{"formula": "polar orthorhombic (Pca21) Hf0.5Zr0.5O2 with Mg on 3.12% of the cation sites and compensating vacancies on 1.56% of the O sites", "case": "(001) film at +2% biaxial strain, one quasi-random Zr16Hf15MgO63 cell, uniform polarization reversal through the tetragonal structure", "xc": "r2SCAN+rVV10", "remark": "not checked against measurements; the tetragonal structure is no minimum here, so the path may pass by others", "polarisation switching barrier [meV per formula unit]": 49.3, "end-point energy difference of the switching path (final minus initial) at fixed dopant arrangement [meV per formula unit]": 9.7, "Psp (half the switching charge along c) [μC cm⁻²]": 42.5}
{"formula": "rhodium silicide", "sg": "Pnma, #62", "case": "H bound to the Si vacancy, H next to 3 Rh", "xc": "r2SCAN", "H LVM energy (lowest of 3 modes, fixed host) [meV]": 87, "H vibrational energy ħω (middle of three modes, frozen host lattice) [meV]": 93, "highest vibrational mode energy ħω of H (host atoms fixed) [meV]": 141}
{"formula": "Mn impurity at the fcc-Cu Σ13(510)[001] STGB", "case": "one solute atom per 0.98 nm²", "xc": "PBEsol", "remark": "only its sign in r2SCAN was checked against measurements", "ΔW_sep per solute atom (Rice-Wang), as-cleaved solute site, negative for embrittlement [eV]": 0.48}
{"formula": "diamond cubic Si", "sg": "Fd-3m", "case": "S on Si's site next to Sn on Si's site, charge 0, atom: S with 3 Si at 2.43 to 2.45 Å and 1 Sn at 2.63 Å, part of the defect", "xc": "r2SCAN ΔSCF", "remark": "such values missed their lab check, which had only other elements; one k-point can split like atoms by about 0.3 eV; less sure, as charge may have moved towards the hole", "S 2p core-level binding energy shift relative to substitutional S on the Si site in charge state 0 [eV]": -0.15, "core-hole screening contribution to the S 2p binding-energy shift with respect to substitutional S_Si with charge 0 [eV]": -0.01}
{"formula": "clean GaAs(110) slab", "case": "surface Ga atom (bonded to 3 As, and to N of the adsorbate; 0.4 Å below the adsorbate-free surface's top heavy atom) beside intact adsorbed pyridine, coverage 0.74 per nm²", "xc": "PBEsol ΔSCF on r2SCAN+rVV10 geometries", "remark": "its lab check passed, but had no case like this", "ΔEB(Ga 2p3/2) relative to the substrate line [eV]": 0.08}
{"formula": "gaseous Zr(OiPr)2⁻", "case": "doublet, anion of: diisopropoxozirconium", "xc": "ωB97X-D3(BJ)", "zero-point energy [eV]": 5.309}
{"formula": "Cu2O(100) with 5.6 bridging OH per nm² (a model of copper's native oxide)", "case": "reaction MoCl5 → MoCl4* + Cl*, 1.43 nm² cell", "xc": "r2SCAN+rVV10", "remark": "not checked against measurements; the product is barely a minimum", "energy change of reaction from isolated reactants to adsorbed products [eV]": -2.25}
{"formula": "a-Si3N4", "case": "reaction Si-N + NH3 → Si-NH2 + H-N of one molecule with one Si-N bond, at one 1.84 Å bond picked as typical, with the attacked Si bonded to 4 N, and the leaving N to 3 Si at angles of 102° and 118° to the bond", "xc": "transition-state theory on r2SCAN+rVV10", "remark": "not checked against measurements; a learned potential made the glass; other bonds change too; the highest of 2 saddles; a higher saddle may lie on the way; no tunnelling or back reaction", "log10 of the reaction rate per bond in s⁻¹ at 400 °C, in equilibrium with the gas at 1 bar": -13.6, "log10 of the reaction rate per bond in s⁻¹ at 900 °C, in equilibrium with the gas at 1 bar": -6.0}
{"formula": "uncovered W(110) vs. NH2/NH-terminated amorphous Si3N4 (4.3 and 4.3 per nm² respectively)", "case": "initial uptake of HfCl4 after the inhibitor butanoic acid (100 Pa; a layer with a one-molecule gap in each cell wherever it stays), precursor at 10 Pa", "xc": "transition-state theory on r2SCAN+rVV10 (no better than guessing on published processes)", "remark": "this method missed its lab check on sticking probabilities; first steps on ideal surfaces, not a film's selectivity; one patch of a glass that a learned potential made; the limits are for a further step that takes 1 s or no time; the slab has a lower form; this approach missed its lab check on selectivity; uptake on W(110) is rough", "lower estimate of log10 of the relative uptake rate, W(110) vs. Si3N4, at T = 250 °C": 0.0, "upper bound on log10 of the uptake-rate ratio, W(110) to Si3N4, at 250 °C": 5.7}
{"formula": "pristine Ir(111)", "case": "surface Ir atom (bonded to 9 Ir, and to Cl and Ti of the adsorbate; 0.1 Å above the adsorbate-free surface's top heavy atom) beside intact adsorbed TiCl4, coverage 0.98 per nm²", "xc": "RPBE ΔSCF on r2SCAN+rVV10 geometries", "remark": "its lab check passed, but had no case like this", "Ir 4f7/2 XPS peak position on a Fermi-referenced binding-energy scale calibrated with one measured line [eV]": 60.56, "ΔEB(Ir 4f7/2) relative to the substrate line [eV]": -0.25}
{"formula": "bulk solid phase of LaCl3", "sg": "P63/m", "case": "etch reaction LaCl3(s) + Hhfac(g) → LaCl2(hfac)(g) + HCl(g)", "xc": "r2SCAN+rVV10", "energy of the overall reaction per atom removed [eV]": 2.93}
{"formula": "pair of neutral Cr and Rh atoms in vacuum", "case": "lowest electronic state found, head-on collision, by centre-of-mass energy", "xc": "scalar-relativistic CCSD(T)", "remark": "not checked against measurements", "r_min at 10 eV [Å]": 1.406, "r_min at 30 eV [Å]": 1.231, "r_min at 100 eV [Å]": 1.010, "r_min at 300 eV [Å]": 0.802, "r_min at 1000 eV [Å]": 0.598, "r_min at 3000 eV [Å]": 0.4159}
{"formula": "rhodium", "sg": "Fm-3m, #225", "case": "under a constant hydrostatic pressure of 8 GPa, in tension along [111], other stresses relaxed, stress and strain counted from the hydrostatic state", "xc": "r2SCAN", "remark": "run without spin, though a magnetic state lies lower at the highest stress; past the first instability in r2SCAN", "bond length d of the most stretched Rh–Rh pair at a tensile strain of 25% [Å]": 3.098, "bond length d of the most stretched Rh–Rh pair at a tensile strain of 27.5% [Å]": 3.144}
{"formula": "the reaction Ta((CH3)3CNH)N* → TaN* + (CH3)3CNH* on N-terminated ε-TaN(10-11)", "xc": "optB88-vdW//rev-vdW-DF2", "remark": "this method puts whole depositions too far uphill", "reaction energy for separately adsorbed reactants and products [eV]": -0.15}
{"formula": "β-Ga2O3 (110) twin boundary", "xc": "HSE06", "remark": "not checked against measurements; a lower structure may exist", "W_sep [J/m²]": 1.45}
{"formula": "gas-phase electron-impact dissociative ionization e + Sc(OH)2 → Sc(OH)⁺ + OH + 2e", "xc": "r2SCAN-D4//ωB97X-D3(BJ)", "remark": "not checked against measurements", "0 K thermochemical threshold energy [eV]": 11.34}
{"formula": "NaCl-type SrO–BaO superlattice with (001) orientation", "case": "1 and 1 cation planes in turn, stress-free", "xc": "LDA", "remark": "not checked against measurements", "energy relative to 0.5 rock-salt SrO + 0.5 rock-salt BaO [meV per formula unit]": 99.8}
{"formula": "zirconium carbide (211) surface", "sg": "Fm-3m, #225", "case": "15.4 Å slab, relaxed in the 1×1 cell, a cut that shares one atomic plane's atoms between the two sides, with C outermost on one side and Zr on the other, on the side cut with C outermost, for the outermost C atom", "xc": "r2SCAN", "remark": "may depend on the slab's thickness; a molecule has left the face, so the crystal has begun to decompose; r2SCAN probably overstates the clean faces' magnetism", "atomic displacement along the outward surface normal from the bulk-truncated position [Å]": -0.38, "lateral displacement relative to the bulk-terminated position [Å]": 2.01, "Bader effective charge Q [e]": -0.68, "minimum C-C distance [Å]": 1.283, "magnetic moment on the atom [μ_B]": 0.00}
{"formula": "gaseous MoCl(PMe3)⁺", "case": "quintet, cation of: chloro(trimethylphosphine)molybdenum", "xc": "ωB97X-D3(BJ)", "Mo-Cl internuclear distance [Å]": 2.241, "Mo-P internuclear distance [Å]": 2.450, "chlorine–molybdenum–phosphorus angle [deg]": 94}
{"formula": "low-cristobalite SiO2(101) (single-silanol coverage: 4.9 nm⁻²)", "case": "band of the Si-O stretch of O bonded to Hf and Si (mixed with the symmetric Hf-O stretch of O bonded to Hf and Si; the higher in wavenumber of 2 such; one mode per cell) at the reacting site after the step Hf-O-H* + SiCl4 → Hf-O-SiCl3* + HCl (earlier: HfCl4 binds at O-H and loses Cl as HCl, then H2O replaces the grafted group's Cl with OH, releasing HCl (three times)), 1.6 nm² cell", "xc": "rev-vdW-DF2", "remark": "not checked against measurements; the product may have lower forms", "IR band intensity per simulation cell (electric field along the surface normal) [km/mol]": 140}
{"formula": "gaseous POF2", "case": "name: difluorooxophosphorus", "xc": "ωB97M-V without VV10//ωB97X-D3(BJ)", "remark": "not checked against measurements", "isotropic static electronic polarizability [Å3]": 4.20}
{"formula": "titanium nitride", "sg": "Fm-3m, #225", "case": "freestanding 0.45 nm thick membrane with (110) surface orientation, made, 3 atomic layers, 300 K, current along [001]", "xc": "r2SCAN", "remark": "not checked against measurements", "Sharvin conductance per unit width [G₀/nm]": 4.90, "ballistic conductance normalised to cross-sectional area [×10¹⁵ S/m²]": 0.845, "ballistic G/A as a fraction of the bulk value": 0.751, "conductivity normalised by its bulk value at the same constant τ": 0.441}
{"formula": "F-covered monoclinic HfO2(-111), 18.3 F atoms/nm²", "case": "reaction Hf(NH3)* + 4 F* → Hf vacancy + HfF4(NH3)(g) at a top Hf atom (originally bonded to already come out onto the surface, 6.3 Å from its site, and has 6 F), in a rebuilt form of the surface, 1.31 nm² cell", "xc": "rev-vdW-DF2//r2SCAN+rVV10", "remark": "not checked against measurements; the surface has many rebuilt forms, and lower ones may exist; the surface is metastable, as it has a lower form", "etch product desorption energy [eV]": 2.50}
{"formula": "Σ33 (441)[1-10] symmetric tilt grain boundary in CsCl-type RhAl", "xc": "r2SCAN + Landauer transport", "remark": "this method missed its lab check on pure metals' clean boundaries", "resistance-area product [fΩ m²]": 3.70, "average electron reflection coefficient [%]": 60.6, "Landauer conductance per unit area [×10¹⁵ S/m²]": 0.1640}
{"formula": "clean Si(001)-2×1, with one Sb atom just under the site", "case": "reaction Si2H6(g) → Si2H5* + H* (dissociative adsorption) at the two atoms of one dimer (bare Si and bare Si), 2.36 nm² cell", "xc": "r2SCAN+rVV10", "zero-point energy correction to the reaction energy from the separated reactants to the product [eV]": 0.04}
{"formula": "hydrogen interstitial (H_i) in amorphous Ga-Zn oxide with Ga:Zn = 1:2", "case": "156-atom sample no. 5", "xc": "HISS", "remark": "a learned potential made the glass; not checked against measurements", "conduction band minimum minus the (+1/-1) transition level from the lowest formation energy over sites in each charge state (only the hydride included for -1) [eV]": 0.21, "EC − ε(+1/-1) with each charge state at its lowest-energy site [eV]": 0.27}
{"formula": "one Ta atom on free-standing monolayer 1H-MoS2 with one Mo vacancy", "case": "where it lands, in a periodic sheet of 80 atoms", "xc": "r2SCAN+rVV10", "top filled electronic level, measured from the vacuum level on the side where the atom sits [eV]": -6.11, "LUMO energy relative to the vacuum level on the atom's side [eV]": -5.95}
{"formula": "freestanding (10-10)-oriented film of wurtzite AlN (P63mc, 6 cation layers thick)", "case": "2×1 cell, with 2 HF taken up on each face per 31 Å² cell", "xc": "one-shot HSE06 on r2SCAN+rVV10 orbitals and geometries", "remark": "not checked against measurements; sensitive to the arrangement of H; the k-mesh can miss a band edge", "ionization energy averaged over both surfaces [eV]": 9.09, "electron affinity E_vac − EC (avg. of both sides) [eV]": 3.25, "calculated VBM–CBM gap (counting any surface states) [eV]": 5.83}
{"formula": "SiH3I adsorbed on Ni/Si-terminated NiSi(111)", "xc": "rev-vdW-DF2", "d(I_ads–Si_surf), shortest [Å]": 3.01, "maximum Si–H bond distance in the adsorbate [Å]": 1.49, "d_Si–I of the adsorbed species [Å]": 2.50}
{"formula": "IrAl", "sg": "Pm-3m, #221", "case": "random substitution of aluminum by copper, 2.8 per 100 lattice sites, or 6% of the Al sites, atoms at rest, averaged over directions", "xc": "r2SCAN + Kubo-Greenwood on PBEsol geometries", "remark": "not checked against measurements; the extrapolation to zero broadening is over 20% unsure; spin-orbit coupling, which is left out, would probably raise it", "residual (zero-temperature) resistivity [μΩ cm]": 15.7, "concentration-normalised residual resistivity of the defects [μΩ cm per % of sites]": 5.5}
{"formula": "gas-phase reaction Al(CH3)2Br → Al(CH2)Br + CH4", "xc": "transition-state theory on ωB97M(2)//PBE0-D3(BJ) with Lindemann falloff", "remark": "the same calculation in ωB97M-V missed its lab check on main-group rates", "log10 of the rate constant in s⁻¹ at 300 °C in 100 Pa of N2": -18.6}
{"formula": "amorphous InGaZnO4", "case": "Zn atom (neighbours O at 1.91, 1.93, 2.09, 2.14 and 2.35 Å; nearest metal In at 2.96 Å; 2.59 Å from the defect) at interstitial H (charge +1; as a hydroxyl; nearest metals Zn at 2.4 Å, Zn at 2.5 Å, Zn at 2.6 Å, In at 2.7 Å and Zn at 2.9 Å)", "xc": "HSE06 ΔSCF on r2SCAN geometries", "remark": "not checked against measurements; a learned potential made the glass; includes a lasting rearrangement of the glass; without the cell's charged background, about 0.2 eV higher per unit of positive charge", "XPS chemical shift ΔEb of the Zn 2p level relative to its mean in the defect-free film [eV]": -0.36}